Computed values

As1 O6 P1 Sc2 [No. 160] was studied in rSCAN, where its theoretical band gap equals 3.94 eV.

a (11-20)-oriented Cr1 F6 Sr1 surface [No. 166] (d_slab = 7.1 Å) was studied in DFT (r2SCAN), where its ⟨d_NN⟩ equals 1.919 Å, its distance between the top and bottom atomic planes of the slab equals 6.190 Å and its minimum interatomic distance equals 1.775 Å.

a (001)-oriented Au2 Ca5 surface [No. 15] (d_slab = 7.6 Å) was studied in DFT-PBEsol, where its vacuum work function equals 2.89 eV.

A 2D sheet of Ge2 Pt1 Se2 Te2 was studied in N12-SX, where its electron affinity equals 4.35 eV.